cubic strontium titanate, Lu dopant on a Ti site (Lu_Ti), 1 out of 8 by r2SCAN → lattice parameter a 3.952 Å, doped-site bond distance d_avg, averaged over the 6 nearest neighbours 2.090 Å, relative change in volume per atom 3.493 %
InGaSb2 in I-42d, (110) surface, 11.2 Å film by MS-PBEl → ionization potential (IP) 4.48 eV
monoclinic CaScAuTe3 in P21/m, no. 11, (010) facet, slab thickness = 10.3 Å by PBEsol → calculated VBM–CBM gap 0.24 eV
orthorhombic HfNb6MoN8 in Pmm2, no. 25, Ta dopant on a Nb site (Ta_Nb) (site 3 of 6), 1 out of 12 by r²SCAN+SOC (remark: doubtful: it includes the strain energy of another functional's geometry) → substitution energy E_sub 0.11 eV
orthorhombic Nb3Se2 in Fmmm, no. 69 by r²SCAN+D3(BJ) (remark: doubtful: the average over energy may be far from the value at the Fermi level itself, and can even change the other way) → mean density of states in a window of roughly ±0.4 eV centred on EF 0.493 states/eV per atom
hexagonal Y3PtAl3Ge2 in P-62m, no. 189, neutral Ge-on-Al antisite (Ge_Al), 27 atoms per supercell, pure elements as reference by HSE06 (remark: doubtful: it includes the strain energy of another functional's geometry) → formation enthalpy 0.79 eV
SrPt2ZnGe, (100) film, about 9 Å thick (on the ordered crystal's own axes), with Ir for the outermost Pt by HSE12s → calculated VBM–CBM gap 0.00 eV
rhombohedral CuGePSe in R3m, no. 160, Sb dopant on a Se site (Sb_Se), 1 out of 13 by PBEsol → mean density of states in a window of roughly ±0.4 eV centred on EF 0.240 states/eV per atom
Ag3In in Pmmn, (001) surface, 5.1 Å film by TM → WF 4.37 eV
rhombohedral Sr2YSbO6 in R-3, no. 148, (11-20) facet, slab thickness = 5.9 Å by HISS → CBM depth below vacuum 2.12 eV
tetragonal manganese distannide in I4/mcm, no. 140 by r2SCAN → magnetic moment 1.03 μ_B/atom
rhombohedral NiAgF2 in R-3m, no. 166, (11-20) facet, slab thickness = 7.3 Å by AM05 → WF 4.31 eV
ferroelectric LiTaO3 in R3c, Ga substituting for Li, 1 in 8 by HSE06 (remark: doubtful: the moment doesn't fit the electron count, so bands are partly filled on this k-mesh) → calculated largest energy gap near the Fermi level 5.010 eV, calculated HOMO-LUMO gap 0.000 eV, total spin magnetic moment of the cell 0.750 μ_B, maximum spin magnetic moment on a single atom 0.118 μ_B; vs expt.: undoped LiTaO3 (R3c): band gap = 4.8 eV
monoclinic HfZrTiS6 in Cm, no. 8, sheet, 1 ML by rVV10 → CBM depth below vacuum 5.71 eV
HgZnSeTe in P-4m2, Ga substituting for Zn (next to 4 Se), 1 in 8 by vdW-DF2 (remark: doubtful: it includes the strain energy of another functional's geometry) → substitution energy E_sub 0.48 eV
tetragonal WPd3 in I4/mmm, no. 139, Li dopant on a Pd site (Li_Pd) (site 2 of 2), 16.7% Li doping by PBEsol+DMFT → largest local d moment surviving at long times in the paramagnet 0.029 μ_B, largest instantaneous d-shell magnetic moment 0.819 μ_B